Compound & System & Functional & Remark & E$_{ads}$ = E(surface + reactant) − E(surface) − E(reactant) [eV] & E$_{rxn}$ (product minus isolated reactants) [eV] \\
\hline
α-cristobalite SiO$_2$(101) at a single-silanol coverage of 4.9 groups/nm² & etch step (*O)2SiF2 + MeOH(g) → (*O)SiF2(OCH3) + *OH (MeOH breaking the Si-O back bond; once the site has reacted with 1 HF), 1.63 nm² surface cell & HSE06-D3(BJ)//r2SCAN+rVV10 with a ωB97M-V cluster correction & not checked against measurements & -0.78 & -0.09 \\
(100) silicon with a 2×1 dimer reconstruction and every dimer atom singly H-terminated & etch step (*Si)2(*SiH)SiF + HF(g) → (*Si)2SiF2 + *SiH2 (HF breaking the Si-Si dimer bond; biaxially strained by +2%), 1.23 nm² surface cell & RPBE//r2SCAN+rVV10 & not checked against measurements & -0.10 & -1.08 \\